DFT results

## thermal ALD of Rh on Rh(111) from Rh(hfac)(CO)2, then Si2H6, doses: 10 Pa for 2 s then 100 Pa for 10 s, with 5 s purges, hfac: hexafluoroacetylacetonate
a mean-field microkinetic model on RPBE//rev-vdW-DF2 (worse than guessing on published processes) results
remark: this model missed its lab check; the model has no sink for the precursor's carbon, so any that stays limits growth; no growth of Rh, with solid RhSi favoured; that may be false, as this functional puts deposition too far uphill
net growth per cycle of rhodium at a deposition temperature of 100 °C: 0.00 atoms/nm²
net growth per cycle of rhodium at a deposition temperature of 200 °C: 0.00 atoms/nm²
net growth per cycle of rhodium at a deposition temperature of 300 °C: 0.00 atoms/nm²
net growth per cycle of rhodium at a deposition temperature of 400 °C: 0.00 atoms/nm²

## thermal ALD of RhSi on Si-terminated MnP-type RhSi(011) (b < a < c) using [RhCl(CO)2]2 followed by Si3H8, doses: 10 Pa for 2 s then 100 Pa for 10 s, with 5 s purges
a mean-field microkinetic model on RPBE//rev-vdW-DF2 (worse than guessing on published processes) results
remark: this model missed its lab check; growth from the precursor alone may be false; the model has no sink for the precursor's carbon, so any that stays limits growth; some by-products' volatility is assumed; saturation is unsure, as dense layers rebuild the surface; unlimited, CVD-like growth from an endless supply of gas, off the film's composition
net growth per cycle of rhodium at a deposition temperature of 400 °C: 2.1 atoms/nm²
net growth per cycle of silicon at a deposition temperature of 400 °C: 1.1 atoms/nm²